Calculated properties

HgBeSe2 [Pna21]; r2SCAN+rVV10; density 6.89 g cm⁻³; signed distance to the hull of all other phases (positive above) 32 meV per atom; cohesion energy 3.06 eV atom⁻¹
SnLi2N2 [I-42d, no. 122], (112) surface; r2SCAN (remark: may be polar); surface energy per unit area 1.48 J/m2